DFT-r2SCAN run on rhombohedral Sr₂LaMg₉ (R-3m, #166) finished: reflectance (450 nm) = 61 %, reflectance (550 nm) = 58 %, reflectance (633 nm) = 67 %, reflectance (650 nm) = 68 %
DFT-r2SCAN run on tetragonal MgMnPdPt (I-4m2, #119) finished: electrons per atom (filled shells, Mn 3d) = 5.5, band centre from the Fermi level (filled shells, Mn 3d) = -3.48 eV, electrons per atom (filled shells, Pd 4d) = 9.5, band centre from the Fermi level (filled shells, Pd 4d) = -3.46 eV, electrons per atom (filled shells, Pt 5d) = 9.3, band centre from the Fermi level (filled shells, Pt 5d) = -3.64 eV
DFT-r2SCAN run on tetragonal Ta₄VRu₅ (P4/mmm, #123) finished: reflectance (450 nm) = 58 %, reflectance (550 nm) = 55 %, reflectance (633 nm) = 53 %, reflectance (650 nm) = 53 %
r2SCAN+rVV10 run on MgCuSn2As4 (I-4), 119Sn Mössbauer spectrum finished: mean isomer shift against CaSnO3 or SnO2 = 1.87 mm/s
r2SCAN+rVV10 run on monoclinic Ba₃Sr₂CaTe₆ (C2/m, #12) finished: distance to the next valence band = 0.00 eV
DFT-r2SCAN run on triclinic Pd₄Cu₇Ag (P-1, #2) finished: volume = 13.2 Å³ per atom
DFT-r2SCAN run on Y4Mg5Ni2 (P2/m) finished: unscreened plasma energy of free electrons = 3.20 eV, least unscreened plasma energy over polarisations = 2.97 eV, lowest plasmon = 12.18 eV, plasmonic quality −ε1/ε2 at 633 nm = 0.58, sunlight absorbed by an opaque piece = 35 %, daylight through a 10 nm film = 36 %
DFT-r2SCAN run on tetragonal Sc₅MgAg₄ (P4/mmm, #123) finished: mean Bader charge (Sc) = 1.44 e, mean Bader charge (Mg) = -0.40 e, mean Bader charge (Ag) = -1.70 e
DFT-r2SCAN run on tetragonal Ca₂Rh₅AlB₂ (P4/mbm, #127) finished: absorption of a small sphere in water (400 to 700 nm) = 18 μm²/μm³, absorption of a small sphere in water (700 to 1350 nm) = 8.3 μm²/μm³
r2SCAN+U run on trigonal LaMnSbO₆ (P312, #149) finished: gap slope with pressure = 28.3 meV/GPa, theoretical gap slope with log volume = -4.15 eV, theoretical least direct gap slope with log volume = -4.27 eV, log moment slope with log volume = 0.37, hydrostatic bulk modulus = 147 GPa
DFT-r2SCAN run on trigonal RaBi₂O₆ (P-31m, #162) finished: gap slope with pressure = 29.8 meV/GPa, theoretical gap slope with log volume = -2.05 eV, theoretical least direct gap slope with log volume = -1.71 eV, hydrostatic bulk modulus = 68.7 GPa
DFT-r2SCAN run on LiCeCu2P2 (P-3m1) finished: volume = 15.8 Å³ per atom